Relaxed structures from a DFT study of the reaction SiH2Cl* → SiHCl* + H* (decomposition of an adsorbed fragment; the group's H moves to a surface Si atom that is three or more bonds from its site, and its Si atom bonds to a surface Si atom that is two bonds from its site) at the two atoms of one dimer (Si-SiH2Cl and Si-Cl) on otherwise clean Si(001)-2×1

They can include metastable forms and reference structures, such as a clean host or a free molecule. Learned potentials proposed many of the starting structures, and made any amorphous part.

A slab (Cl2H34Si113), relaxed in r2SCAN+rVV10 with the first 64 atoms held:
149
Lattice="15.3748 0 0 0 15.3748 0 0 0 25" pbc="T T F"
H 1.922 0.789 6
H 5.766 0.789 6
H 9.609 0.789 6
H 13.453 0.789 6
H 1.922 3.055 6
H 5.766 3.055 6
H 9.609 3.055 6
H 13.453 3.055 6
H 1.922 4.633 6
H 5.766 4.633 6
H 9.609 4.633 6
H 13.453 4.633 6
H 1.922 6.899 6
H 5.766 6.899 6
H 9.609 6.899 6
H 13.453 6.899 6
H 1.922 8.476 6
H 5.766 8.476 6
H 9.609 8.476 6
H 13.453 8.476 6
H 1.922 10.742 6
H 5.766 10.742 6
H 9.609 10.742 6
H 13.453 10.742 6
H 1.922 12.32 6
H 5.766 12.32 6
H 9.609 12.32 6
H 13.453 12.32 6
H 1.922 14.586 6
H 5.766 14.586 6
H 9.609 14.586 6
H 13.453 14.586 6
Si 1.922 1.922 6.968
Si 5.766 1.922 6.968
Si 9.609 1.922 6.968
Si 13.453 1.922 6.968
Si 1.922 5.766 6.968
Si 5.766 5.766 6.968
Si 9.609 5.766 6.968
Si 13.453 5.766 6.968
Si 1.922 9.609 6.968
Si 5.766 9.609 6.968
Si 9.609 9.609 6.968
Si 13.453 9.609 6.968
Si 1.922 13.453 6.968
Si 5.766 13.453 6.968
Si 9.609 13.453 6.968
Si 13.453 13.453 6.968
Si 0 1.922 8.327
Si 3.844 1.922 8.327
Si 7.687 1.922 8.327
Si 11.531 1.922 8.327
Si 0 5.766 8.327
Si 3.844 5.766 8.327
Si 7.687 5.766 8.327
Si 11.531 5.766 8.327
Si 0 9.609 8.327
Si 3.844 9.609 8.327
Si 7.687 9.609 8.327
Si 11.531 9.609 8.327
Si 0 13.453 8.327
Si 3.844 13.453 8.327
Si 7.687 13.453 8.327
Si 11.531 13.453 8.327
Si 3.861 -0.001 9.688
Si 7.623 0 9.684
Si 11.543 -0.001 9.691
Si 15.309 0 9.684
Si 3.903 3.842 9.678
Si 7.673 3.844 9.686
Si 11.589 3.845 9.689
Si 15.353 3.843 9.686
Si 3.858 7.687 9.684
Si 7.63 7.688 9.678
Si 11.561 7.686 9.679
Si 15.312 7.687 9.683
Si 3.903 11.534 9.677
Si 7.674 11.533 9.685
Si 11.594 11.532 9.685
Si 15.356 11.532 9.686
Si 1.95 3.843 10.938
Si 1.891 7.687 10.943
Si 9.592 7.685 10.923
Si 1.952 11.532 10.94
Si 9.64 11.533 10.948
Si 1.89 15.373 10.942
Si 9.573 15.371 10.95
Si 9.633 3.849 10.958
Si 13.423 0 11.147
Si 5.79 3.836 11.131
Si 13.478 3.844 11.149
Si 5.74 7.687 11.13
Si 13.431 7.687 11.147
Si 5.789 11.541 11.127
Si 13.482 11.532 11.146
Si 5.739 15.372 11.146
Si 9.655 9.599 12.241
Si 1.926 1.922 12.266
Si 9.608 1.919 12.278
Si 1.921 5.762 12.267
Si 9.638 5.783 12.265
Si 1.926 9.61 12.268
Si 1.925 13.451 12.27
Si 9.608 13.45 12.288
Si 5.745 5.76 12.528
Si 5.747 9.618 12.521
Si 5.767 1.922 12.552
Si 13.454 1.92 12.559
Si 13.449 5.764 12.559
Si 13.453 9.612 12.555
Si 5.77 13.449 12.556
Si 13.453 13.454 12.558
Si 7.8 9.584 13.708
Si 0.115 1.813 13.804
Si 7.789 1.802 13.815
Si 3.74 2.031 13.802
Si 11.423 2.018 13.815
Si 3.734 5.653 13.802
Si 11.412 5.706 13.802
Si 7.78 5.798 13.753
Si 0.108 5.871 13.805
Si 0.11 9.503 13.802
Si 3.74 9.722 13.805
Si 11.416 9.685 13.792
Si 3.741 13.341 13.805
Si 11.428 13.345 13.82
Si 0.111 13.558 13.808
Si 7.791 13.555 13.829
Si 2.867 -0.001 14.539
Si 1 3.843 14.539
Si 8.713 3.81 14.541
Si 2.86 7.689 14.533
Si 0.999 11.529 14.541
Si 8.718 11.548 14.573
Si 10.53 15.367 14.553
Si 10.861 7.701 14.944
Si 8.451 7.705 14.965
Si 10.921 3.86 15.238
Si 0.644 -0.001 15.26
Si 3.226 3.842 15.27
Si 0.639 7.687 15.258
Si 3.225 11.532 15.272
Si 10.945 11.512 15.261
Si 8.302 15.372 15.278
Cl 11.545 7.707 16.909
H 6.034 7.695 17.024
Si 7.493 7.971 17.077
Cl 7.722 9.963 17.598
H 8.121 7.15 18.137

A slab (Cl2H34Si113), relaxed in r2SCAN+rVV10 with the first 64 atoms held:
149
Lattice="15.3748 0 0 0 15.3748 0 0 0 25" pbc="T T F"
H 1.922 0.789 6
H 5.766 0.789 6
H 9.609 0.789 6
H 13.453 0.789 6
H 1.922 3.055 6
H 5.766 3.055 6
H 9.609 3.055 6
H 13.453 3.055 6
H 1.922 4.633 6
H 5.766 4.633 6
H 9.609 4.633 6
H 13.453 4.633 6
H 1.922 6.899 6
H 5.766 6.899 6
H 9.609 6.899 6
H 13.453 6.899 6
H 1.922 8.476 6
H 5.766 8.476 6
H 9.609 8.476 6
H 13.453 8.476 6
H 1.922 10.742 6
H 5.766 10.742 6
H 9.609 10.742 6
H 13.453 10.742 6
H 1.922 12.32 6
H 5.766 12.32 6
H 9.609 12.32 6
H 13.453 12.32 6
H 1.922 14.586 6
H 5.766 14.586 6
H 9.609 14.586 6
H 13.453 14.586 6
Si 1.922 1.922 6.968
Si 5.766 1.922 6.968
Si 9.609 1.922 6.968
Si 13.453 1.922 6.968
Si 1.922 5.766 6.968
Si 5.766 5.766 6.968
Si 9.609 5.766 6.968
Si 13.453 5.766 6.968
Si 1.922 9.609 6.968
Si 5.766 9.609 6.968
Si 9.609 9.609 6.968
Si 13.453 9.609 6.968
Si 1.922 13.453 6.968
Si 5.766 13.453 6.968
Si 9.609 13.453 6.968
Si 13.453 13.453 6.968
Si 0 1.922 8.327
Si 3.844 1.922 8.327
Si 7.687 1.922 8.327
Si 11.531 1.922 8.327
Si 0 5.766 8.327
Si 3.844 5.766 8.327
Si 7.687 5.766 8.327
Si 11.531 5.766 8.327
Si 0 9.609 8.327
Si 3.844 9.609 8.327
Si 7.687 9.609 8.327
Si 11.531 9.609 8.327
Si 0 13.453 8.327
Si 3.844 13.453 8.327
Si 7.687 13.453 8.327
Si 11.531 13.453 8.327
Si 3.86 0 9.687
Si 7.623 0 9.683
Si 11.546 0 9.688
Si 15.31 0 9.683
Si 3.903 3.842 9.679
Si 7.673 3.843 9.686
Si 11.592 3.845 9.688
Si 15.356 3.843 9.685
Si 3.858 7.687 9.684
Si 7.629 7.688 9.679
Si 11.559 7.687 9.681
Si 15.312 7.688 9.682
Si 3.903 11.533 9.679
Si 7.674 11.532 9.686
Si 11.591 11.53 9.688
Si 15.355 11.532 9.685
Si 1.89 0 10.941
Si 9.575 0 10.945
Si 1.95 3.843 10.939
Si 1.89 7.687 10.942
Si 9.589 7.688 10.927
Si 1.95 11.533 10.938
Si 9.636 3.847 10.954
Si 9.636 11.529 10.954
Si 5.739 0 11.145
Si 13.424 0 11.146
Si 5.79 3.836 11.132
Si 13.482 3.844 11.145
Si 5.741 7.687 11.132
Si 13.431 7.687 11.146
Si 5.79 11.538 11.132
Si 13.481 11.53 11.145
Si 1.925 1.922 12.267
Si 9.609 1.92 12.278
Si 1.923 5.763 12.267
Si 9.643 5.779 12.26
Si 1.925 9.613 12.265
Si 9.643 9.597 12.259
Si 1.925 13.453 12.267
Si 9.608 13.456 12.279
Si 5.747 5.76 12.53
Si 5.746 9.614 12.53
Si 5.766 1.922 12.554
Si 13.457 1.921 12.555
Si 13.457 5.763 12.555
Si 13.456 9.611 12.556
Si 5.766 13.452 12.554
Si 13.456 13.453 12.555
Si 7.788 5.797 13.747
Si 7.788 9.577 13.745
Si 0.113 1.816 13.805
Si 7.792 1.806 13.817
Si 3.738 2.031 13.805
Si 11.429 2.023 13.811
Si 3.734 5.658 13.801
Si 11.42 5.698 13.793
Si 0.112 5.874 13.806
Si 0.113 9.499 13.804
Si 3.734 9.719 13.8
Si 11.419 9.678 13.794
Si 3.738 13.343 13.806
Si 11.429 13.353 13.813
Si 0.112 13.557 13.805
Si 7.791 13.568 13.818
Si 2.858 0 14.54
Si 0.999 3.847 14.539
Si 8.722 3.812 14.542
Si 2.862 7.688 14.539
Si 1 11.526 14.538
Si 8.719 11.561 14.543
Si 10.536 0 14.553
Si 10.874 7.688 14.941
Si 8.468 7.687 14.976
Si 10.933 3.861 15.24
Si 10.93 11.514 15.24
Si 0.633 -0.001 15.261
Si 8.308 0 15.279
Si 3.225 3.846 15.267
Si 0.636 7.687 15.27
Si 3.225 11.529 15.268
Cl 11.553 7.687 16.911
Cl 5.499 7.786 16.926
Si 7.567 7.706 17.125
H 7.887 6.474 17.882
H 7.977 8.906 17.891

A slab (Cl2H34Si113), relaxed in r2SCAN+rVV10 with the first 64 atoms held:
149
Lattice="15.3748 0 0 0 15.3748 0 0 0 25" pbc="T T F"
H 1.922 0.789 6
H 5.766 0.789 6
H 9.609 0.789 6
H 13.453 0.789 6
H 1.922 3.055 6
H 5.766 3.055 6
H 9.609 3.055 6
H 13.453 3.055 6
H 1.922 4.633 6
H 5.766 4.633 6
H 9.609 4.633 6
H 13.453 4.633 6
H 1.922 6.899 6
H 5.766 6.899 6
H 9.609 6.899 6
H 13.453 6.899 6
H 1.922 8.476 6
H 5.766 8.476 6
H 9.609 8.476 6
H 13.453 8.476 6
H 1.922 10.742 6
H 5.766 10.742 6
H 9.609 10.742 6
H 13.453 10.742 6
H 1.922 12.32 6
H 5.766 12.32 6
H 9.609 12.32 6
H 13.453 12.32 6
H 1.922 14.586 6
H 5.766 14.586 6
H 9.609 14.586 6
H 13.453 14.586 6
Si 1.922 1.922 6.968
Si 5.766 1.922 6.968
Si 9.609 1.922 6.968
Si 13.453 1.922 6.968
Si 1.922 5.766 6.968
Si 5.766 5.766 6.968
Si 9.609 5.766 6.968
Si 13.453 5.766 6.968
Si 1.922 9.609 6.968
Si 5.766 9.609 6.968
Si 9.609 9.609 6.968
Si 13.453 9.609 6.968
Si 1.922 13.453 6.968
Si 5.766 13.453 6.968
Si 9.609 13.453 6.968
Si 13.453 13.453 6.968
Si 0 1.922 8.327
Si 3.844 1.922 8.327
Si 7.687 1.922 8.327
Si 11.531 1.922 8.327
Si 0 5.766 8.327
Si 3.844 5.766 8.327
Si 7.687 5.766 8.327
Si 11.531 5.766 8.327
Si 0 9.609 8.327
Si 3.844 9.609 8.327
Si 7.687 9.609 8.327
Si 11.531 9.609 8.327
Si 0 13.453 8.327
Si 3.844 13.453 8.327
Si 7.687 13.453 8.327
Si 11.531 13.453 8.327
Si 3.879 0 9.693
Si 7.653 0.001 9.695
Si 11.576 0.001 9.675
Si 15.329 0 9.677
Si 3.891 3.843 9.674
Si 7.651 3.845 9.68
Si 11.569 3.842 9.693
Si 15.345 3.842 9.692
Si 3.877 7.688 9.692
Si 7.637 7.688 9.686
Si 11.568 7.688 9.671
Si 15.329 7.688 9.674
Si 3.891 11.531 9.675
Si 7.652 11.53 9.682
Si 11.565 11.531 9.697
Si 15.343 11.533 9.692
Si 1.904 0 10.942
Si 9.63 0.003 10.943
Si 1.943 3.844 10.942
Si 1.902 7.688 10.94
Si 9.611 7.69 10.923
Si 1.942 11.531 10.942
Si 9.603 3.845 10.953
Si 9.599 11.525 10.963
Si 13.45 0 11.132
Si 5.767 3.845 11.126
Si 13.458 3.836 11.15
Si 13.447 7.688 11.119
Si 5.768 11.529 11.129
Si 5.764 0.001 11.156
Si 5.756 7.689 11.158
Si 13.456 11.538 11.152
Si 9.579 5.78 12.249
Si 1.921 1.922 12.269
Si 9.61 1.921 12.28
Si 1.922 5.767 12.268
Si 1.918 9.608 12.269
Si 9.57 9.59 12.269
Si 1.921 13.453 12.269
Si 9.614 13.46 12.276
Si 5.761 1.934 12.549
Si 5.765 5.751 12.547
Si 13.469 5.774 12.532
Si 13.466 9.6 12.536
Si 5.761 13.442 12.548
Si 13.45 1.909 12.558
Si 5.764 9.623 12.555
Si 13.449 13.467 12.558
Si 11.423 5.801 13.748
Si 0.106 1.808 13.804
Si 11.425 1.798 13.823
Si 3.736 2.036 13.804
Si 7.785 2.027 13.806
Si 3.739 5.657 13.802
Si 7.804 5.704 13.774
Si 0.109 5.878 13.804
Si 0.107 9.494 13.806
Si 11.422 9.572 13.757
Si 3.734 9.72 13.802
Si 7.794 9.666 13.803
Si 3.736 13.341 13.804
Si 7.787 13.356 13.798
Si 0.106 13.564 13.803
Si 11.424 13.58 13.821
Si 2.864 0.001 14.537
Si 8.665 0.004 14.55
Si 0.98 3.843 14.536
Si 10.499 3.809 14.535
Si 2.857 7.688 14.537
Si 0.979 11.53 14.537
Si 10.501 11.569 14.537
Si 8.314 7.677 14.968
Si 10.714 7.683 14.984
Si 8.286 3.866 15.223
Si 8.295 11.523 15.215
Si 0.641 -0.001 15.261
Si 10.89 0.002 15.285
Si 3.203 3.848 15.26
Si 0.631 7.685 15.271
Si 3.201 11.529 15.261
Cl 11.463 7.669 16.922
H 6.039 7.185 17.09
Si 7.497 7.463 17.149
H 8.177 6.361 17.869
Cl 7.768 9.197 18.228

A slab (Cl2H34Si113), relaxed in r2SCAN+rVV10 with the first 64 atoms held:
149
Lattice="15.3748 0 0 0 15.3748 0 0 0 25" pbc="T T F"
H 1.922 0.789 6
H 5.766 0.789 6
H 9.609 0.789 6
H 13.453 0.789 6
H 1.922 3.055 6
H 5.766 3.055 6
H 9.609 3.055 6
H 13.453 3.055 6
H 1.922 4.633 6
H 5.766 4.633 6
H 9.609 4.633 6
H 13.453 4.633 6
H 1.922 6.899 6
H 5.766 6.899 6
H 9.609 6.899 6
H 13.453 6.899 6
H 1.922 8.476 6
H 5.766 8.476 6
H 9.609 8.476 6
H 13.453 8.476 6
H 1.922 10.742 6
H 5.766 10.742 6
H 9.609 10.742 6
H 13.453 10.742 6
H 1.922 12.32 6
H 5.766 12.32 6
H 9.609 12.32 6
H 13.453 12.32 6
H 1.922 14.586 6
H 5.766 14.586 6
H 9.609 14.586 6
H 13.453 14.586 6
Si 1.922 1.922 6.968
Si 5.766 1.922 6.968
Si 9.609 1.922 6.968
Si 13.453 1.922 6.968
Si 1.922 5.766 6.968
Si 5.766 5.766 6.968
Si 9.609 5.766 6.968
Si 13.453 5.766 6.968
Si 1.922 9.609 6.968
Si 5.766 9.609 6.968
Si 9.609 9.609 6.968
Si 13.453 9.609 6.968
Si 1.922 13.453 6.968
Si 5.766 13.453 6.968
Si 9.609 13.453 6.968
Si 13.453 13.453 6.968
Si 0 1.922 8.327
Si 3.844 1.922 8.327
Si 7.687 1.922 8.327
Si 11.531 1.922 8.327
Si 0 5.766 8.327
Si 3.844 5.766 8.327
Si 7.687 5.766 8.327
Si 11.531 5.766 8.327
Si 0 9.609 8.327
Si 3.844 9.609 8.327
Si 7.687 9.609 8.327
Si 11.531 9.609 8.327
Si 0 13.453 8.327
Si 3.844 13.453 8.327
Si 7.687 13.453 8.327
Si 11.531 13.453 8.327
Si 3.879 0 9.693
Si 7.653 0 9.696
Si 11.576 0 9.676
Si 15.33 0 9.677
Si 3.89 3.844 9.675
Si 7.65 3.845 9.681
Si 11.568 3.843 9.695
Si 15.344 3.842 9.691
Si 3.875 7.687 9.692
Si 7.637 7.688 9.685
Si 11.569 7.688 9.672
Si 15.33 7.688 9.673
Si 3.89 11.531 9.675
Si 7.65 11.53 9.68
Si 11.568 11.532 9.695
Si 15.344 11.533 9.691
Si 1.905 0 10.942
Si 9.63 0 10.946
Si 1.941 3.843 10.942
Si 1.901 7.687 10.941
Si 9.612 7.688 10.923
Si 1.94 11.531 10.941
Si 9.601 3.846 10.956
Si 9.601 11.528 10.956
Si 13.451 0 11.132
Si 5.767 3.845 11.127
Si 13.448 7.688 11.119
Si 5.767 11.53 11.127
Si 5.764 0 11.157
Si 13.459 3.837 11.151
Si 5.756 7.688 11.157
Si 13.458 11.539 11.151
Si 1.921 1.921 12.269
Si 9.61 1.919 12.281
Si 1.921 5.765 12.268
Si 9.574 5.781 12.257
Si 1.92 9.61 12.267
Si 9.573 9.594 12.257
Si 1.922 13.453 12.269
Si 9.609 13.455 12.28
Si 5.759 1.935 12.549
Si 5.762 5.752 12.55
Si 13.473 5.775 12.535
Si 5.761 9.623 12.55
Si 13.473 9.6 12.535
Si 5.759 13.44 12.549
Si 13.453 1.909 12.558
Si 13.452 13.466 12.559
Si 11.427 5.8 13.749
Si 11.425 9.576 13.748
Si 0.109 1.809 13.806
Si 11.427 1.798 13.822
Si 3.734 2.038 13.807
Si 7.783 2.024 13.806
Si 3.734 5.658 13.797
Si 7.797 5.703 13.784
Si 0.112 5.881 13.809
Si 0.112 9.492 13.81
Si 3.733 9.72 13.797
Si 7.795 9.673 13.786
Si 3.735 13.337 13.807
Si 7.784 13.349 13.806
Si 0.108 13.564 13.805
Si 11.425 13.577 13.822
Si 2.865 0 14.538
Si 8.662 0 14.55
Si 0.985 3.845 14.536
Si 10.502 3.808 14.535
Si 2.867 7.689 14.543
Si 0.986 11.529 14.537
Si 10.497 11.567 14.537
Si 8.318 7.687 14.952
Si 10.716 7.689 14.974
Si 8.29 3.863 15.221
Si 8.286 11.513 15.227
Si 0.642 -0.001 15.264
Si 10.888 0 15.283
Si 3.207 3.853 15.265
Si 0.636 7.687 15.283
Si 3.209 11.524 15.269
Cl 11.453 7.69 16.922
Cl 5.415 7.654 16.972
Si 7.492 7.678 17.135
H 7.879 6.466 17.892
H 7.855 8.895 17.896

A slab (Cl2H34Si113), relaxed in r2SCAN+rVV10 with the first 64 atoms held:
149
Lattice="15.3748 0 0 0 15.3748 0 0 0 25" pbc="T T F"
H 1.922 0.789 6
H 5.766 0.789 6
H 9.609 0.789 6
H 13.453 0.789 6
H 1.922 3.055 6
H 5.766 3.055 6
H 9.609 3.055 6
H 13.453 3.055 6
H 1.922 4.633 6
H 5.766 4.633 6
H 9.609 4.633 6
H 13.453 4.633 6
H 1.922 6.899 6
H 5.766 6.899 6
H 9.609 6.899 6
H 13.453 6.899 6
H 1.922 8.476 6
H 5.766 8.476 6
H 9.609 8.476 6
H 13.453 8.476 6
H 1.922 10.742 6
H 5.766 10.742 6
H 9.609 10.742 6
H 13.453 10.742 6
H 1.922 12.32 6
H 5.766 12.32 6
H 9.609 12.32 6
H 13.453 12.32 6
H 1.922 14.586 6
H 5.766 14.586 6
H 9.609 14.586 6
H 13.453 14.586 6
Si 1.922 1.922 6.968
Si 5.766 1.922 6.968
Si 9.609 1.922 6.968
Si 13.453 1.922 6.968
Si 1.922 5.766 6.968
Si 5.766 5.766 6.968
Si 9.609 5.766 6.968
Si 13.453 5.766 6.968
Si 1.922 9.609 6.968
Si 5.766 9.609 6.968
Si 9.609 9.609 6.968
Si 13.453 9.609 6.968
Si 1.922 13.453 6.968
Si 5.766 13.453 6.968
Si 9.609 13.453 6.968
Si 13.453 13.453 6.968
Si 0 1.922 8.327
Si 3.844 1.922 8.327
Si 7.687 1.922 8.327
Si 11.531 1.922 8.327
Si 0 5.766 8.327
Si 3.844 5.766 8.327
Si 7.687 5.766 8.327
Si 11.531 5.766 8.327
Si 0 9.609 8.327
Si 3.844 9.609 8.327
Si 7.687 9.609 8.327
Si 11.531 9.609 8.327
Si 0 13.453 8.327
Si 3.844 13.453 8.327
Si 7.687 13.453 8.327
Si 11.531 13.453 8.327
Si 3.879 0 9.693
Si 7.653 -0.001 9.695
Si 11.575 -0.001 9.675
Si 15.329 0 9.677
Si 3.891 3.844 9.676
Si 7.652 3.845 9.682
Si 11.564 3.844 9.697
Si 15.343 3.842 9.693
Si 3.876 7.687 9.693
Si 7.637 7.687 9.685
Si 11.569 7.686 9.671
Si 15.33 7.687 9.674
Si 3.891 11.532 9.674
Si 7.651 11.531 9.679
Si 11.57 11.533 9.692
Si 15.344 11.533 9.691
Si 1.904 0 10.941
Si 1.942 3.844 10.943
Si 1.902 7.688 10.942
Si 9.611 7.683 10.921
Si 1.942 11.531 10.942
Si 9.63 15.373 10.943
Si 9.598 3.849 10.963
Si 9.604 11.532 10.951
Si 13.45 0 11.132
Si 5.768 3.846 11.129
Si 13.447 7.687 11.119
Si 5.767 11.531 11.126
Si 5.764 0 11.156
Si 13.456 3.837 11.152
Si 5.756 7.686 11.158
Si 13.458 11.54 11.15
Si 9.581 9.595 12.244
Si 1.92 1.921 12.269
Si 9.613 1.915 12.278
Si 1.919 5.767 12.27
Si 9.568 5.785 12.27
Si 1.922 9.609 12.27
Si 1.921 13.453 12.269
Si 9.611 13.455 12.28
Si 5.762 1.933 12.549
Si 13.465 5.775 12.535
Si 5.765 9.624 12.547
Si 13.47 9.602 12.532
Si 5.761 13.441 12.549
Si 13.449 1.908 12.558
Si 5.765 5.752 12.555
Si 13.449 13.466 12.558
Si 11.423 9.576 13.744
Si 0.106 1.808 13.804
Si 11.424 1.794 13.821
Si 3.736 2.034 13.804
Si 7.788 2.021 13.802
Si 3.736 5.656 13.803
Si 7.793 5.707 13.807
Si 11.421 5.804 13.756
Si 0.106 5.878 13.807
Si 0.108 9.497 13.806
Si 3.739 9.721 13.803
Si 7.807 9.669 13.767
Si 3.736 13.339 13.804
Si 7.785 13.347 13.807
Si 0.106 13.566 13.804
Si 11.425 13.579 13.825
Si 2.864 0 14.537
Si 0.979 3.842 14.537
Si 10.5 3.807 14.534
Si 2.86 7.689 14.537
Si 0.984 11.532 14.536
Si 10.499 11.567 14.534
Si 8.666 15.372 14.551
Si 8.313 7.7 14.967
Si 10.714 7.693 14.982
Si 8.296 3.852 15.225
Si 8.287 11.504 15.221
Si 0.64 -0.001 15.263
Si 10.891 0.001 15.29
Si 3.202 3.846 15.26
Si 0.635 7.688 15.268
Si 3.206 11.529 15.266
Cl 11.479 7.705 16.914
H 6.049 8.454 17.009
Si 7.45 7.97 17.124
H 8.242 8.944 17.91
Cl 7.413 6.188 18.159

A slab (Cl2H34Si113), relaxed in r2SCAN+rVV10 with the first 64 atoms held:
149
Lattice="15.3748 0 0 0 15.3748 0 0 0 25" pbc="T T F"
H 1.922 0.789 6
H 5.766 0.789 6
H 9.609 0.789 6
H 13.453 0.789 6
H 1.922 3.055 6
H 5.766 3.055 6
H 9.609 3.055 6
H 13.453 3.055 6
H 1.922 4.633 6
H 5.766 4.633 6
H 9.609 4.633 6
H 13.453 4.633 6
H 1.922 6.899 6
H 5.766 6.899 6
H 9.609 6.899 6
H 13.453 6.899 6
H 1.922 8.476 6
H 5.766 8.476 6
H 9.609 8.476 6
H 13.453 8.476 6
H 1.922 10.742 6
H 5.766 10.742 6
H 9.609 10.742 6
H 13.453 10.742 6
H 1.922 12.32 6
H 5.766 12.32 6
H 9.609 12.32 6
H 13.453 12.32 6
H 1.922 14.586 6
H 5.766 14.586 6
H 9.609 14.586 6
H 13.453 14.586 6
Si 1.922 1.922 6.968
Si 5.766 1.922 6.968
Si 9.609 1.922 6.968
Si 13.453 1.922 6.968
Si 1.922 5.766 6.968
Si 5.766 5.766 6.968
Si 9.609 5.766 6.968
Si 13.453 5.766 6.968
Si 1.922 9.609 6.968
Si 5.766 9.609 6.968
Si 9.609 9.609 6.968
Si 13.453 9.609 6.968
Si 1.922 13.453 6.968
Si 5.766 13.453 6.968
Si 9.609 13.453 6.968
Si 13.453 13.453 6.968
Si 0 1.922 8.327
Si 3.844 1.922 8.327
Si 7.687 1.922 8.327
Si 11.531 1.922 8.327
Si 0 5.766 8.327
Si 3.844 5.766 8.327
Si 7.687 5.766 8.327
Si 11.531 5.766 8.327
Si 0 9.609 8.327
Si 3.844 9.609 8.327
Si 7.687 9.609 8.327
Si 11.531 9.609 8.327
Si 0 13.453 8.327
Si 3.844 13.453 8.327
Si 7.687 13.453 8.327
Si 11.531 13.453 8.327
Si 15.308 0.001 9.683
Si 3.905 3.846 9.688
Si 7.67 3.847 9.695
Si 15.346 3.845 9.691
Si 11.568 3.852 9.705
Si 3.857 7.681 9.677
Si 7.634 7.686 9.677
Si 11.573 7.674 9.667
Si 15.322 7.684 9.677
Si 3.898 11.539 9.67
Si 7.667 11.535 9.675
Si 11.605 11.542 9.668
Si 15.364 11.534 9.682
Si 3.868 15.372 9.696
Si 7.63 15.371 9.697
Si 11.529 15.368 9.702
Si 1.889 0.002 10.94
Si 1.945 3.844 10.94
Si 1.896 7.687 10.943
Si 9.609 7.656 10.904
Si 1.955 11.534 10.941
Si 9.647 11.559 10.905
Si 9.612 3.867 10.996
Si 9.567 15.349 10.996
Si 13.419 0.004 11.143
Si 5.735 7.673 11.118
Si 13.443 7.674 11.13
Si 13.488 11.537 11.129
Si 5.777 11.554 11.114
Si 5.794 3.845 11.154
Si 13.465 3.849 11.155
Si 5.748 15.365 11.166
Si 9.71 9.606 12.126
Si 1.915 1.924 12.268
Si 9.593 1.92 12.297
Si 1.912 5.765 12.269
Si 9.591 5.807 12.331
Si 1.943 9.611 12.268
Si 9.55 13.408 12.328
Si 1.916 13.456 12.268
Si 5.741 9.615 12.464
Si 13.501 9.606 12.512
Si 13.456 13.453 12.544
Si 5.761 1.922 12.566
Si 13.441 1.922 12.563
Si 5.755 5.775 12.564
Si 13.435 5.771 12.57
Si 5.774 13.438 12.586
Si 7.857 9.617 13.479
Si 11.457 9.611 13.694
Si 0.1 1.817 13.806
Si 7.783 1.821 13.834
Si 3.727 2.03 13.807
Si 11.412 2.026 13.827
Si 3.725 5.655 13.803
Si 11.395 5.725 13.829
Si 0.099 5.878 13.809
Si 0.127 9.501 13.796
Si 3.763 9.719 13.801
Si 3.73 13.344 13.804
Si 11.42 13.392 13.791
Si 0.104 13.561 13.807
Si 7.75 5.879 13.885
Si 7.78 13.435 13.912
Si 0.984 3.847 14.542
Si 2.862 7.694 14.532
Si 0.998 11.532 14.536
Si 2.846 15.373 14.541
Si 10.496 0.01 14.566
Si 8.687 3.847 14.59
Si 10.83 7.728 14.941
Si 8.432 7.899 14.984
Si 8.39 11.354 14.976
Si 10.785 11.456 14.983
Si 10.905 3.868 15.239
Si 0.621 0.002 15.265
Si 3.208 3.844 15.268
Si 0.64 7.693 15.263
Si 3.223 11.529 15.263
Si 8.289 15.349 15.251
H 6.125 9.59 16.256
Si 7.608 9.618 16.433
H 11.345 11.432 16.363
Cl 11.587 7.833 16.874
Cl 7.989 9.621 18.459
